1. ScHf3C2Te2 [P3m1]: MACE-MPA-0 (machine-learned potential) G_VRH 84.36 GPa, modulus of elasticity (Hill average) 212.0 GPa, stiffness matrix element C11 245.3 GPa, stiffness matrix element C12 85.04 GPa, stiffness matrix element C13 98.54 GPa, stiffness matrix element C33 252.4 GPa
2. Sr3SnS [Pm-3m]: DFT (PBEsol) G_VRH 24.35 GPa, modulus of elasticity (Hill average) 59.32 GPa, stiffness matrix element C11 90.87 GPa, stiffness matrix element C12 7.13 GPa, stiffness matrix element C44 16.67 GPa, Poisson's ratio (Voigt–Reuss–Hill average) 0.218
3. GaB4N3P2 [R3m]: PET-MAD-S 1.6 (machine-learned potential) G_VRH 129.8 GPa, modulus of elasticity (Hill average) 325.0 GPa, stiffness matrix element C11 353.3 GPa, stiffness matrix element C12 181.4 GPa, stiffness matrix element C13 79.49 GPa, stiffness matrix element C33 595.5 GPa
4. HfTi4C4P [I4/mmm]: MACE-MPA-0 (machine-learned potential) G_VRH 140.9 GPa, modulus of elasticity (Hill average) 339.8 GPa, stiffness matrix element C11 365.0 GPa, stiffness matrix element C12 135.7 GPa, stiffness matrix element C13 57.15 GPa, stiffness matrix element C33 503.8 GPa
5. Bi2Sb2Te3 [R-3m]: DFT-LDA G_VRH 24.86 GPa, modulus of elasticity (Hill average) 62.76 GPa, stiffness matrix element C11 83.83 GPa, stiffness matrix element C12 26.58 GPa, stiffness matrix element C13 31.71 GPa, stiffness matrix element C33 54.79 GPa
6. ordered Cs0.5K0.5TlPb [P4mm]: PET-MAD-S 1.6 (machine-learned potential) G_VRH 7.39 GPa, modulus of elasticity (Hill average) 18.72 GPa, stiffness matrix element C11 24.53 GPa, stiffness matrix element C12 11.69 GPa, stiffness matrix element C13 7.46 GPa, stiffness matrix element C33 19.80 GPa
7. B4P3Sb [Amm2]: DFT (PBEsol) G_VRH 130.0 GPa, modulus of elasticity (Hill average) 301.1 GPa, Poisson's ratio (Voigt–Reuss–Hill average) 0.158, calculated Vickers hardness (empirical relation) 19.63 GPa, longitudinal wave speed c_L in a polycrystal 8.835 km s⁻¹
8. Fe4CoAl5 [P4/mmm]: EAM (force field) G_VRH 38.95 GPa, modulus of elasticity (Hill average) 102.0 GPa, stiffness matrix element C11 114.3 GPa, stiffness matrix element C12 78.32 GPa, stiffness matrix element C13 77.23 GPa, stiffness matrix element C33 108.7 GPa
9. BaScO6I [P312]: SevenNet-0 (machine-learned potential) G_VRH 30.51 GPa, modulus of elasticity (Hill average) 79.64 GPa, stiffness matrix element C11 152.2 GPa, stiffness matrix element C12 76.53 GPa, stiffness matrix element C13 40.77 GPa, stiffness matrix element C33 66.68 GPa
10. Ti2Co3Al2 [R3m]: SevenNet-l3i5 (machine-learned potential) G_VRH 29.23 GPa, modulus of elasticity (Hill average) 81.96 GPa, stiffness matrix element C11 174.7 GPa, stiffness matrix element C12 90.24 GPa, stiffness matrix element C13 123.3 GPa, stiffness matrix element C33 297.5 GPa
11. LaZnAl2Si [I4mm]: PET-OMAD-S (machine-learned potential) G_VRH 32.64 GPa, modulus of elasticity (Hill average) 86.28 GPa, stiffness matrix element C11 111.2 GPa, stiffness matrix element C12 69.70 GPa, stiffness matrix element C13 59.80 GPa, stiffness matrix element C33 124.0 GPa
12. Ni2AuIn4 [R-3m]: SevenNet-l3i5 (machine-learned potential) G_VRH 18.70 GPa, modulus of elasticity (Hill average) 51.93 GPa, Poisson's ratio (Voigt–Reuss–Hill average) 0.389, longitudinal wave speed c_L in a polycrystal 3.376 km s⁻¹, speed of sound (shear waves, polycrystal) 1.441 km s⁻¹, θ_D from elastic constants 177.5 K
13. MgZn2SSe2 [Imm2]: DFT (PBEsol) G_VRH 23.94 GPa, modulus of elasticity (Hill average) 63.67 GPa, Poisson's ratio (Voigt–Reuss–Hill average) 0.330, longitudinal wave speed c_L in a polycrystal 4.704 km s⁻¹, speed of sound (shear waves, polycrystal) 2.371 km s⁻¹
14. ZrW2NbC4 [C2/m]: SevenNet-0 (machine-learned potential) G_VRH 73.09 GPa, modulus of elasticity (Hill average) 203.3 GPa, Poisson's ratio (Voigt–Reuss–Hill average) 0.391, longitudinal wave speed c_L in a polycrystal 6.092 km s⁻¹, speed of sound (shear waves, polycrystal) 2.576 km s⁻¹, θ_D from elastic constants 386.4 K
15. Sr5Ag [P4/mmm]: PET-MAD-S 1.6 (machine-learned potential) G_VRH 9.90 GPa, modulus of elasticity (Hill average) 24.11 GPa, stiffness matrix element C11 33.10 GPa, stiffness matrix element C12 0.52 GPa, stiffness matrix element C13 8.73 GPa, stiffness matrix element C33 25.79 GPa
16. BaHfSb2O8 [C2/m]: MACE-MPA-0 (machine-learned potential) G_VRH 24.12 GPa, modulus of elasticity (Hill average) 60.47 GPa, Poisson's ratio (Voigt–Reuss–Hill average) 0.254, longitudinal wave speed c_L in a polycrystal 3.740 km s⁻¹, speed of sound (shear waves, polycrystal) 2.149 km s⁻¹, θ_D from elastic constants 270.1 K